At the r2SCAN level, Ag3TiF7 in R3m shows a static k value of 9.2.
At the PBEsol level, Ba2 O1 Sb2 Zn2 in P6₃/mmc, no. 194 (remark: doubtful: two programs disagree under PBEsol) shows a static k value of 21.0.